Calculated properties

mBJ run on Zr3GeO8 (space group I-42m), molybdenum substitutional on zirconium (8-fold site), 1/6 substitution finished: total spin magnetic moment of the cell = 2 Bohr magnetons, largest on-site spin moment = 1.695 Bohr magnetons
GGA-PBEsol run on SnGe7C2 (space group I-4m2), neutral carbon antisite on the germanium site (site 4 of 4), 50-atom supercell, referenced to the pure elements finished: E_f = -0.22 eV
DFT-LDA run on NaLaSe2(11-20) (space group R-3m), film 13.0 angstroms in thickness (remark: doubtful: it includes the strain energy of another functional's geometry) finished: E_surf = 0.80 J m⁻²
MACE-MPA-0 (machine-learned potential) run on FeNiSe4(010) (space group P21/c), film 11.6 angstroms in thickness finished: E_surf = 0.45 J m⁻²
r2SCANh run on Pt4I3Br9 (space group P1) finished: theoretical VBM–CBM gap = 1.45 eV
PBEsol+D4+SOC run on CsSrCl3 (space group P4/mbm), (100) surface, 15.5 Å film finished: ionization energy = 6.81 eV
mBEEF run on K2Sr2Ge2O7 (space group P-3) finished: volume per atom = 18.4 Å³/atom
GAM run on Y4PdNi(001) (space group C2/c), film 7.7 angstroms in thickness finished: density of electronic states g(E) within roughly 0.2 eV on either side of the Fermi level = 1.332 states/eV per atom